First-principles data

When Al3BN4 [P-43m, cubic] is calculated with PBEsol (remark: without LO-TO splitting), the maximum zone-center phonon frequency (no LO-TO splitting) is 758 1/cm.

When AlPdSrSi2 [I-4m2, tetragonal] is calculated with BEEF-vdW, the E_f is -0.56 eV atom⁻¹.

We ran PBEsol on Sc2As [P4/nmm, tetragonal] and found that its stiffness matrix element C33 is 218.2 GPa, its stiffness matrix element C44 is 58.74 GPa, its Drude plasma energy ħω_p averaged over directions is 3.081 eV, its ωp (basal plane) is 3.651 eV, its c-axis Drude plasma frequency is 1.349 eV and its direction-averaged ρλ is 16.46 10⁻¹⁶ Ω m².

When Cu2NiPt [P4/mmm, tetragonal] is calculated with vdW-DF2 (remark: without LO-TO splitting), the maximum zone-center phonon frequency (no LO-TO splitting) is 199 1/cm.